Computed values

intermetallic CrAl2(001) surface in I4_1/amd, slab thickness = 5.8 Å
functional: HISS
work function: 4.48 eV

intermetallic Co2Ag3Al3(010) surface in Cm, slab thickness = 4.3 Å
functional: HSE06 hybrid DFT
remark: doubtful
work function: 4.10 eV

lanthanum ruthenium iron phosphide (LaRuFeP2) in I-4m2, (100) facet, slab thickness = 7.8 Å
functional: DFT (PBEsol)
work function: 4.13 eV

V4Au2CN(10-10) surface in P-3m1, slab thickness = 5.0 Å
functional: DFT (PBEsol)
work function: 3.85 eV

MoPt3Cu2 in P4/mmm, (110) surface, 11.7 Å film
functional: HSE06 hybrid DFT
work function: 4.97 eV

MgPtNiAl in F-43m, (110) surface, 17.0 Å film
functional: DFT (PBEsol)
work function: 4.42 eV

Nb2In5 in P4/mbm, (100) surface, 5.0 Å film
functional: HSE06 hybrid DFT
work function: 4.45 eV

cesium ruthenium arsenide (CsRu2As2) in I4/mmm, (101) facet, slab thickness = 15.5 Å
functional: r2SCAN meta-GGA
work function: 3.90 eV

titanium nickel silicide (TiNi2Si2) in P4/nmm, (100) facet, slab thickness = 7.1 Å
functional: DFT (PBEsol)
work function: 4.47 eV

Rh5Pt4 in I4/mmm, (001) surface, 5.8 Å film
functional: r2SCAN meta-GGA
work function: 5.31 eV

Sr2CoOsO6 in I4/m, (100) surface, 8.2 Å film
functional: DFT (PBEsol)
remark: doubtful
work function: 4.54 eV

intermetallic RhPt4(10-11) surface in R-3m, slab thickness = 4.8 Å
functional: HSE06 hybrid DFT
work function: 5.72 eV

HfVS2Se2, sheet
functional: DFT (PBEsol)
work function: 5.49 eV

intermetallic Mg5TiIr6(001) surface in Immm, slab thickness = 6.5 Å
functional: r2SCAN+D3(BJ)
work function: 4.37 eV

intermetallic NbPt6Ni2, (100)-oriented film, about 11 Å thick, orientation given in the ordered crystal's axes, with gold in place of the outermost platinum
functional: HSE06 hybrid DFT
work function: 4.85 eV

intermetallic Ti6Ta2Mo(11-20) surface in P-3, slab thickness = 11.8 Å
functional: r2SCAN+SOC
work function: 3.49 eV